First-principles data

Calculations on the (110) surface of Sc5Ga2Sb (Cmcm) with r²SCAN+rVV10 yield a surface energy of 1.51 J m-2.
With r2SCAN, we obtain for the (101) AlY$_{2}$ surface (Pnma) a r2SCAN-calculated energy of nondissociative adsorption of CH$_{4}$ of -0.26 eV.
Calculations on Rh$_{8}$Ag$_{7}$KS$_{16}$ (Cm) with r2SCAN yield a magnetization M of 0.00 Bohr magnetons per atom.
With r2SCAN, we obtain for Cs2Mn2C12O12·2H2O (P21/c) a formation energy of -1.11 eV per atom.